Simulation summary

[DFT (r2SCAN)] EuFe2Si2 in I4/mmm: interband ε2 (0.5 eV) = 61, interband ε2 (0.75 eV) = 42, interband ε2 (1 eV) = 30, interband ε2 (1.25 eV) = 24, interband ε2 (1.5 eV) = 21, interband ε2 (2 eV) = 18